First-principles data

## bixbyite indium(III) oxide (Ia-3, No. 206), F–H complex (F_i–H_i), charge +1, spin 1/2, about C1 symmetry, nucleus: In with 6 O at 2.09 to 2.24 Å, 2.24 Å from the atom with the most spin
r²SCAN on HSE06 geometries results
remark: the defect's images may have set the spin's place
quadrupole coupling eQVzz/h of ¹¹⁵In: 190 MHz
net spin on the atom (in its Voronoi cell): -0.004 electrons

## IGZO (P2/m, No. 10), Ga vacancy (V_Ga), Ga and Zn ordered in rows, charge 0, spin 1/2, about C1 symmetry, nucleus: In with 6 O at 2.13 to 2.22 Å, 4.74 Å from the atom with the most spin
HSE06 results
remark: the state is in doubt; the sign means little, as η is near 1
quadrupole coupling eQVzz/h of ¹¹⁵In: 149 MHz
field-gradient asymmetry η: 0.99